Calculated properties

r2SCAN+rVV10 run on cubic NaLi2Bi intermetallic in Fm-3m finished: density = 4.92 g cm⁻³, formation energy ΔEcp relative to the most competing phases = -17 meV per atom, crystal binding energy relative to isolated atoms = 2.33 eV atom⁻¹